Simulation summary

Calculations on v_Rb^0 (site 2 of 2) in Rb2Sn2O3 (R-3m) (28-site supercell, all Δμ = 0 relative to the elemental phases) with DFT-LDA (remark: doubtful: it includes the strain energy of another functional's geometry) yield a defect formation energy of 3.31 eV.
Calculations on H_i^0 in HfZrAs2S2 (C2) (30-site supercell, all Δμ = 0 relative to the elemental phases) with optB88-vdW (remark: doubtful: it includes the strain energy of another functional's geometry) yield a defect formation energy of 0.77 eV.
With GGA-PBEsol, we obtain for v_Se^0 (next to 1 Mo and 2 Ti) in a sheet of Ti2ZrMoSe8 (24-site supercell, all Δμ = 0 relative to the elemental phases) a defect formation energy of 1.59 eV.
With r2SCAN+rVV10, we obtain for Mo_Ta^0 in Ti2TaMo2 (R-3m) (35-site supercell, all Δμ = 0 relative to the elemental phases) a defect formation energy of 0.21 eV.
Calculations on v_Si^0 (site 2 of 2) in SnGeSi2O8 (P2) (24-site supercell, all Δμ = 0 relative to the elemental phases) with GGA-PBEsol yield a defect formation energy of 13.80 eV.
Calculations on v_Si^0 (site 5 of 13) in ordered Sn0.1875Si0.8125 (Cm) (Si-rich limit, 32-atom supercell) with PET-OMat-S (machine-learned potential) yield a defect formation energy of 1.67 eV.
Calculations on v_Ba^0 in Ba4Sb3 (I-43d) (Ba-rich limit, 28-atom supercell) with r²SCAN yield a defect formation energy of 4.01 eV.
Calculations on v_La^0 in MgLaNi4 (F-43m) (24-site supercell, all Δμ = 0 relative to the elemental phases) with DFT-LDA (remark: doubtful: it includes the strain energy of another functional's geometry) yield a defect formation energy of 3.09 eV.
Calculations on v_Pm^0 in A-type Pm2O3 (Pm-rich limit, 30-atom supercell) with HSE (remark: doubtful: it includes the strain energy of another functional's geometry) yield a defect formation energy of 13.80 eV.
Calculations on v_Ga^0 (3-fold site) in Ca3Mg2Ga4 (C2/m) (27-site supercell, all Δμ = 0 relative to the elemental phases) with GGA-PBEsol yield a defect formation energy of 1.29 eV.
With SevenNet-l3i5 (machine-learned potential), we obtain for v_Mg^0 in Sr3Mg2In9 (C2/m) (28-site supercell, all Δμ = 0 relative to the elemental phases) a defect formation energy of 0.34 eV.
Calculations on a neutral Ir vacancy in IrCu7 (P4/mmm) (32-atom cell, Cu-rich) with PET-OMat-S (machine-learned potential) yield a defect formation energy of 1.10 eV.
With DFT-LDA, we obtain for a neutral H interstitial in CaF2 (P-62m) (27-atom cell, F-rich) (remark: doubtful: it includes the strain energy of another functional's geometry) a defect formation energy of 2.72 eV.
Calculations on a neutral Ga vacancy in Sc3GaN4 (C2/m) (32-atom cell, from the pure elements) with SCAN+rVV10 (remark: doubtful: it includes the strain energy of another functional's geometry) yield a defect formation energy of 5.88 eV.
With r²SCAN, we obtain for v_Ge^0 in TaCuGe (Pnma) (24-site supercell, all Δμ = 0 relative to the elemental phases) a defect formation energy of 2.04 eV.
Calculations on v_Nb^0 (site 3 of 3) in Nb2TiC3 (C2/m) (36-site supercell, all Δμ = 0 relative to the elemental phases) with HSE (remark: doubtful: it includes the strain energy of another functional's geometry) yield a defect formation energy of 5.98 eV.
Calculations on O_i^0 in Ba3As2P (P-62m) (36-site supercell, all Δμ = 0 relative to the elemental phases) with r²SCAN yield a defect formation energy of -3.31 eV.
Calculations on v_Cu^0 (site 7 of 7) in RhAuCu14 (Amm2) (48-site supercell, all Δμ = 0 relative to the elemental phases) with r²SCAN yield a defect formation energy of 1.14 eV.
Calculations on a neutral Ga vacancy in GaTaO4 (Pnc2) (24-atom cell, from the pure elements) with AM05 (remark: doubtful: it includes the strain energy of another functional's geometry) yield a defect formation energy of 9.25 eV.
Calculations on In_Ti^0 in Ti3Rh2In3 (P-62m) (24-site supercell, all Δμ = 0 relative to the elemental phases) with r2SCAN+SOC yield a defect formation energy of 1.35 eV.
With r²SCAN, we obtain for v_Si^0 (site 1 of 3) in ordered Sn0.4Ge0.3Si0.3 (Cm) (30-site supercell, all Δμ = 0 relative to the elemental phases) a defect formation energy of 2.47 eV.
With HSE, we obtain for Sb_As^0 in GaAl3AsSb3 (P3m1) (32-site supercell, all Δμ = 0 relative to the elemental phases) (remark: doubtful: it includes the strain energy of another functional's geometry) a defect formation energy of 0.25 eV.
Calculations on v_In^0 (site 6 of 7) in In7NP3As3 (Imm2) (28-site supercell, all Δμ = 0 relative to the elemental phases) with HSE (remark: doubtful: it includes the strain energy of another functional's geometry) yield a defect formation energy of 4.25 eV.
Calculations on Lu_Sc^0 in a sheet of LuScS2Br2 (36-site supercell, all Δμ = 0 relative to the elemental phases) with r2SCAN+D3(BJ) (remark: doubtful: it includes the strain energy of another functional's geometry) yield a defect formation energy of -0.44 eV.
Calculations on v_B^0 in CsBC4N4 (C2/c) (40-site supercell, all Δμ = 0 relative to the elemental phases) with GGA-PBEsol yield a defect formation energy of 3.73 eV.
With MS0, we obtain for Li_i^0 in Sc3Cd2InO8 (Cm) (28-site supercell, all Δμ = 0 relative to the elemental phases) (remark: doubtful: it includes the strain energy of another functional's geometry) a defect formation energy of -0.13 eV.
With GGA-PBEsol, we obtain for a neutral Ga interstitial in Zr4PtGa3 (Pmm2) (32-atom cell, from the pure elements) a defect formation energy of 1.08 eV.
Calculations on v_Sc^0 in ScRhZn4 (F-43m) (24-site supercell, all Δμ = 0 relative to the elemental phases) with GGA-PBEsol yield a defect formation energy of 4.20 eV.
Calculations on v_Cd^0 in CsRbCdHgSb2 (P3m1) (24-site supercell, all Δμ = 0 relative to the elemental phases) with GGA-PBEsol (remark: doubtful) yield a defect formation energy of 1.47 eV.
Calculations on v_N^0 in Nb2CN (Cmc21) (32-site supercell, all Δμ = 0 relative to the elemental phases) with r²SCAN yield a defect formation energy of 3.59 eV.
Calculations on In_P^0 (site 7 of 7) in In5Al3P7Sb (Pm) (32-site supercell, all Δμ = 0 relative to the elemental phases) with HSE (remark: doubtful: it includes the strain energy of another functional's geometry) yield a defect formation energy of 2.82 eV.
With r2SCAN+SOC, we obtain for Hf_Rh^0 in HfRh4Zn2Ga (P4/mmm) (32-site supercell, all Δμ = 0 relative to the elemental phases) (remark: doubtful: it includes the strain energy of another functional's geometry) a defect formation energy of 2.24 eV.